Calculated properties

Within a photovoltaic cell's simulation (drift-diffusion, with HSE06's gap and AMSET on r²SCAN's bands), Ag2BeSiTe4 (space group I-4) is found to have an optical-to-electrical conversion efficiency under 638 nm laser irradiation of 38.6 %, a FF under 638 nm laser irradiation of 82 %, a short-circuit responsivity under a 638 nm laser of 444 mA/W and an open-circuit voltage under 638 nm laser illumination of 1.07 V.
Within a photovoltaic cell's simulation (drift-diffusion, with HSE06's gap and AMSET on r²SCAN's bands), CaBi2O5 (space group Pbca) is found to have an optical-to-electrical conversion efficiency under 638 nm laser irradiation of 7.1 %, a FF under 638 nm laser irradiation of 54 %, a short-circuit responsivity under a 638 nm laser of 122 mA/W and an open-circuit voltage under 638 nm laser illumination of 1.07 V.
Within a photovoltaic cell's simulation (drift-diffusion, with G0W0's gap and AMSET on r²SCAN's bands), Bi2CdO5 (space group Pbca) (light: 638, lifetime: 1, gap: G0W0, bands: semilocal) is found to have an optical-to-electrical conversion efficiency under 638 nm laser irradiation of 17.6 %, an open-circuit voltage under 638 nm laser illumination of 1.12 V, a short-circuit responsivity under a 638 nm laser of 270 mA/W and a FF under 638 nm laser irradiation of 58 %.
Within a photovoltaic cell's simulation (drift-diffusion, with HSE06's gap and AMSET on r²SCAN's bands), Sr2Sn (space group Pnma) is found to have an optical-to-electrical conversion efficiency under 638 nm laser irradiation of 6.71 %, a FF under 638 nm laser irradiation of 57 %, a short-circuit responsivity under a 638 nm laser of 514 mA/W and an open-circuit voltage under 638 nm laser illumination of 0.23 V.